Computed values

| formula | space group | method | energy difference ΔE vs. the rock salt (B1) structure [meV atom⁻¹] |
|---|---|---|---|
| GeTe | P63/mmc | LDA | 66.57 |